DFT results

r2SCAN run on BaCu2PAs(1 0 0) surface (#107), 8.2-Å-thick slab (remark: doubtful) finished: DOS within ~0.2 eV of EF = 0.434 states/eV per atom
PBEsol run on InAlBi2 (Amm2), (010) surface, 12.1 Å film (remark: doubtful) finished: DOS within ~0.2 eV of EF = 0.606 states/eV per atom
PBEsol run on Ti3PtSi4 (#6) finished: formation energy per atom = -0.7 eV/atom
PBE+D3(BJ) run on BiSbSe3 (#160), nanosheet, 2 monolayers finished: average nearest-neighbour interatomic distance = 2.860 Å, height difference Δz between the highest and lowest atoms = 16.43 Å, average spacing between neighboring layers = 9.479 Å
PBEsol run on ordered Si1.5Ge0.5C(1 0 0) surface (#44), 7.8-Å-thick slab finished: ionization potential = 5.2 eV
HSE06 run on CoSbS (P213), (001) surface, 8.8 Å film (remark: doubtful: the step to a band edge, which was taken from another method's bands, may not hold here) finished: electron affinity (EA) = 4.3 eV
PBEsol run on Ga3Sc2AlN6(10-10) surface (#157), 4.9-Å-thick slab finished: average nearest-neighbour interatomic distance = 1.908 Å, film thickness t from the outermost nuclear positions = 3.406 Å, closest atom–atom distance = 1.859 Å
PBEsol run on ordered In0.5Ga0.5Te0.25Se0.75 (#42) finished: average volume per atom = 26 Å³ per atom